NbCoP2 (Pnma, #62)
functional: r²SCAN
ρλ along the worst axis: 32.0 ×10⁻¹⁶ Ω m²

SrPd4SbAs2 (P4/mmm, #123)
functional: r²SCAN
ρλ along the worst axis: 17.2 ×10⁻¹⁶ Ω m²

MnRhIr2 (I4/mmm, #139)
functional: r²SCAN
ρλ along the worst axis: 11.2 ×10⁻¹⁶ Ω m²

Ga2GeTe4 (I-42m, #121)
functional: r2SCAN+rVV10
ρλ along the worst axis: 348 ×10⁻¹⁶ Ω m²

TiV5Fe6 (Cmmm, #65)
functional: r²SCAN
ρλ along the worst axis: 9.68 ×10⁻¹⁶ Ω m²
transport spin polarization Pt: 48 %

ScMnCu4Al2 (P4/mmm)
functional: r²SCAN
ρλ along the worst axis: 16.5 ×10⁻¹⁶ Ω m²
transport spin polarization Pt: 3 %

Y2NbRu2 (Immm, #71)
functional: r²SCAN
ρλ along the worst axis: 22.6 ×10⁻¹⁶ Ω m²

AgAu2Sn3 (Pnma)
functional: r²SCAN
ρλ along the worst axis: 22.8 ×10⁻¹⁶ Ω m²

FeCo2 (Cmmm, #65)
functional: r²SCAN
ρλ along the worst axis: 9.02 ×10⁻¹⁶ Ω m²
transport spin polarization Pt: 60 %

NiGe (P63/mmc)
functional: r²SCAN
ρλ along the worst axis: 12.0 ×10⁻¹⁶ Ω m²

Mg6MnRh5 (Cmmm, #65)
functional: r²SCAN
ρλ along the worst axis: 19.5 ×10⁻¹⁶ Ω m²

Ca3Ni4Ge2 (C2/m, #12)
functional: r²SCAN
ρλ along the worst axis: 80.7 ×10⁻¹⁶ Ω m²

LaRhAl6 (P4/mmm, #123)
functional: r²SCAN
ρλ along the worst axis: 26.1 ×10⁻¹⁶ Ω m²

VCo8 (I4/mmm, #139)
functional: r²SCAN
ρλ along the worst axis: 10.5 ×10⁻¹⁶ Ω m²
transport spin polarization Pt: -22 %

Ba2Ni3Ga5 (Ibam)
functional: r²SCAN
ρλ along the worst axis: 43.0 ×10⁻¹⁶ Ω m²

Ba6Bi6O17 (Immm, #71)
functional: r²SCAN
ρλ along the worst axis: 124 ×10⁻¹⁶ Ω m²